| Compound | Symmetry | Case | Method | Remark | Result |
|---|---|---|---|---|---|
| Hf4TiSSe9 | - | neutral vacant Hf site (site 1 of 4) in a sheet, 30-atom supercell | DFT-LDA | doubtful: the moment doesn't fit the electron count, so bands are partly filled on this k-mesh | cell spin magnetic moment 0.667 Bohr magnetons; largest on-site spin moment 0.263 Bohr magnetons |
| MgLa2GeO6 | R-3 | In substituting for Ge, 1 in 4 | optB86b-vdW | - | cell spin magnetic moment 0.999 Bohr magnetons; largest on-site spin moment 0.056 Bohr magnetons |
| In2Al2PSb3 | Pm, #6 | neutral vacant Sb site (site 1 of 3), 32-atom supercell | r²SCAN+D3(BJ) | doubtful | cell spin magnetic moment 0.333 Bohr magnetons; largest on-site spin moment 0.036 Bohr magnetons |
| Mg2SiO4 | Fd-3m | Co substituting for Mg, 1 in 16 | DFT (PBEsol) | - | cell spin magnetic moment 3 Bohr magnetons; largest on-site spin moment 2.499 Bohr magnetons |
| magnesium orthovanadate | Cmce, #64 | Sb on the Mg site (site 2 of 2), 1/6 substitution | r²SCAN+D3(BJ) | - | cell spin magnetic moment 1 Bohr magnetons; largest on-site spin moment 0.420 Bohr magnetons |
| high-pressure δ-vanadia | - | Co on the vanadium site, 1/8 substitution | AM05 | - | cell spin magnetic moment 2 Bohr magnetons; largest on-site spin moment 0.971 Bohr magnetons |
| BaPbI | - | neutral I vacancy in a sheet, 24-atom cell | DFT (PBEsol) | doubtful: the moment doesn't fit the electron count, so bands are partly filled on this k-mesh | cell spin magnetic moment 0.500 Bohr magnetons; largest on-site spin moment 0.022 Bohr magnetons |
| scandium sesquiselenide | Fddd, #70 | Si on the Se site (site 1 of 2), 1/24 substitution | r2SCAN meta-GGA | - | cell spin magnetic moment 2 Bohr magnetons; largest on-site spin moment 0.406 Bohr magnetons |
| LaSi2TaO8 | I-4, #82 | N on the O site (site 2 of 2), 1/32 substitution | vdW-DF2 | - | cell spin magnetic moment 1.004 Bohr magnetons; largest on-site spin moment 0.451 Bohr magnetons |
| KLiMgO2 | C2/m | neutral Mg vacancy, 30-atom cell | TASK | - | cell spin magnetic moment 2 Bohr magnetons; largest on-site spin moment 0.577 Bohr magnetons |
| CdGa4P4S | Cm, #8 | Ti on the Ga site (site 2 of 4), 1/12 substitution | DFT (PBEsol) | - | cell spin magnetic moment 1 Bohr magnetons; largest on-site spin moment 0.664 Bohr magnetons |
| rutile stannic oxide | - | Na on the Sn site, 6.25% Na substitution | DFT (PBEsol) | doubtful: the moment doesn't fit the electron count, so bands are partly filled on this k-mesh | cell spin magnetic moment 2.736 Bohr magnetons; largest on-site spin moment 0.321 Bohr magnetons |
| silicon dioxide | Pmma, #51 | neutral vacant Si site (site 2 of 2), 36-atom supercell | r2SCAN meta-GGA | - | cell spin magnetic moment 4 Bohr magnetons; largest on-site spin moment 0.779 Bohr magnetons |
| CrCuAl2 | P4/mmm | Mn substituting for Cr, 1 in 8 | r²SCAN+rVV10 | doubtful | cell spin magnetic moment 21.41 Bohr magnetons |
| Cu4TiTe4 | I-42m, #121 | Bi on the Te site, 1/16 substitution | r²SCAN+rVV10 | doubtful | cell spin magnetic moment 0.333 Bohr magnetons; largest on-site spin moment 0.152 Bohr magnetons |
| USiS | P4/nmm, #129 | vanadium on the U site, 1/8 substitution | HSE06 hybrid DFT | - | cell spin magnetic moment 15.14 Bohr magnetons; largest on-site spin moment 1.878 Bohr magnetons |